Calculated properties

gas-phase adduct of BBr3 with H2O2 preceding protonolysis to BBr2OOH and HBr, spin singlet by ωB97X-D3(BJ) -> distance between the B and Br atoms whose bond is broken in the reaction 1.99 Å, Mayer bond order of the reaction's scissile B–Br bond 1.15, distance between the H and O atoms whose bond is broken in the reaction 0.99 Å, Mayer bond order of the reaction's scissile H–O bond 0.91, d(B–O) for the bond formed by the reaction 1.64 Å, bond order (Mayer) of the B–O bond formed on going from reactants to products 0.77
transition structure for formation of BBr2Cl and Al(CH3)2Br via gas-phase ligand exchange of BBr3 with Al(CH3)2Cl, spin multiplicity 1, reaction step 1/2 by ωB97X-D3(BJ) -> distance between the B and Br atoms whose bond is broken in the reaction 1.97 Å, Mayer bond order of the reaction's scissile B–Br bond 1.08, distance between the Al and Cl atoms whose bond is broken in the reaction 2.17 Å, Mayer bond order of the reaction's scissile Al–Cl bond 0.91, d(B–Cl) for the bond formed by the reaction 2.66 Å, bond order (Mayer) of the B–Cl bond formed on going from reactants to products 0.24